PBE gives TiTaN2O in Fmmm a density of states within about 0.2 eV of the Fermi energy of 0.460 states/eV per atom, a spin polarization around the Fermi energy of 87.84 % and a largest on-site spin moment of 0.879 μ_B.

PBE predicts that InHgO in P4/mmm, #123 (same cell size and shape as InNaO) has a density of states within about 0.2 eV of the Fermi energy of 0.393 states/eV per atom.

r2SCAN predicts that ordered Ba₀.₅Ca₀.₅NbO₃ in P4/mmm, #123 (uniaxial strain ε = +1.5% along [100]) has a density of states within about 0.2 eV of the Fermi energy of 0.252 states/eV per atom, an E(ε) − E(0) of 2.362 meV atom⁻¹ and a uniaxial stress (+ tensile, − compressive) of 3.958 GPa.

RPBE gives Nb₂AlC MAX phase in P6₃/mmc, #194 (3 GPa) a density of states within about 0.2 eV of the Fermi energy of 0.392 states/eV per atom.

PBEsol gives YFe₂Si₂ in I4/mmm, #139 (under biaxial strain of +2% in the (001) plane) a density of states within about 0.2 eV of the Fermi energy of 0.822 states/eV per atom, an E(ε) − E(0) of 8.351 meV atom⁻¹ and an average of the two in-plane principal stresses (tension taken as positive) of 4.965 GPa.

PBEsol gives LiMnAs in P4/nmm, #129 (remark: doubtful) a density of states within about 0.2 eV of the Fermi energy of 0.365 states/eV per atom.

PBEsol predicts that nickel monoaluminide in R3̄m, #166 (uniaxial strain ε = -1.6% along [11̄00]) has a density of states within about 0.2 eV of the Fermi energy of 0.396 states/eV per atom, a mean carrier speed at the Fermi energy of 6.373 10⁵ m/s, an E(ε) − E(0) of 1.402 meV atom⁻¹ and a uniaxial stress (+ tensile, − compressive) of -2.229 GPa.

PBEsol predicts that CaMgHfGe₂ in Cmmm, #65 (under biaxial strain of +2% in the (001) plane) has a density of states within about 0.2 eV of the Fermi energy of 0.306 states/eV per atom, an E(ε) − E(0) of 6.334 meV atom⁻¹ and an average of the two in-plane principal stresses (tension taken as positive) of 2.379 GPa.

PW91 gives InH₂F in P4/mmm, #123 a density of states within about 0.2 eV of the Fermi energy of 0.072 states/eV per atom, a shear modulus (VRH average) of 26.17 GPa, a Young's modulus E in the Hill approximation of 67.52 GPa, a c11 of 112.0 GPa, a c12 of 11.04 GPa and a c13 of 9.19 GPa.

PW91 gives ordered CoNiGe₀.₅Si₁.₅ in Pm, #6 a density of states within about 0.2 eV of the Fermi energy of 0.389 states/eV per atom.

LDA predicts that NaAuCl₂ in P4/mmm, #123 has a density of states within about 0.2 eV of the Fermi energy of 0.144 states/eV per atom.

PBEsol gives PtNiGeSi in Pmc21 (-1% biaxial strain in the (001) plane) a density of states within about 0.2 eV of the Fermi energy of 0.245 states/eV per atom, an E(ε) − E(0) of 2.275 meV atom⁻¹ and an average of the two in-plane principal stresses (tension taken as positive) of -2.580 GPa.

LDA predicts that a sheet of FeCoO4 (+1% biaxial strain in its plane) (remark: doubtful) has a density of states within about 0.2 eV of the Fermi energy of 0.732 states/eV per atom, a spin polarization around the Fermi energy of -49.57 % and an E(ε) − E(0) of 2.873 meV atom⁻¹.

PBE gives PtRu₃ in R3̄m, #166 (uniaxial strain ε = -3% along [11̄00]) a density of states within about 0.2 eV of the Fermi energy of 1.012 states/eV per atom, a mean carrier speed at the Fermi energy of 5.130 10⁵ m/s, an E(ε) − E(0) of 20.43 meV atom⁻¹ and a uniaxial stress (+ tensile, − compressive) of -15.58 GPa.

LDA predicts that TaMoS₄ in P6̄m2, #187 (6 GPa) has a density of states within about 0.2 eV of the Fermi energy of 0.396 states/eV per atom.

r2SCAN gives HfTiC2 in R-3m (-1.5% biaxial strain in the (0001) plane) a density of states within about 0.2 eV of the Fermi energy of 0.126 states/eV per atom and an average of the two in-plane principal stresses (tension taken as positive) of -8.942 GPa.